DFT results

| Formula | Space group | Theory | Result |
|---|---|---|---|
| (211) CsCl-type YAg surface | - | PBE | γ_surf 1.06 J m⁻² |
| BaLa₃Sn₂ | P4/nmm | PBE | ρ 5.89 g/cc; energy of cohesion 4.08 eV per atom; density of states at the Fermi level 1.09 per eV per atom |